compound & system & theory & remark & IR intensity per cell with the field normal to the surface [km/mol] \\
\hline
low-cristobalite SiO2(101) (single-silanol coverage: 4.9 nm⁻²) & band of the C-H stretch of CH2 bonded to C and N (the higher in wavenumber of 2 such; one mode per cell) at the reacting site after the step O-H* + Hf(NEtMe)4 → O-Hf(NEtMe)3* + HNEtMe, 1.6 nm² cell & rev-vdW-DF2 & not checked against measurements; the product may have lower forms & 3.1 \\
H-terminated Si(111) (one H per surface Si atom) & band of the twist of CH2 bonded to C and N (3 modes per cell) at the reacting site after the step Si-H* + Hf(NEtMe)4 → Si-Hf(NEtMe)3* + HNEtMe, 1.2 nm² cell & r2SCAN+rVV10 & not checked against measurements; this method's intensities are noisy on Si and Ge, and weak ones by twofold or more; the product may have lower forms & 1.1 \\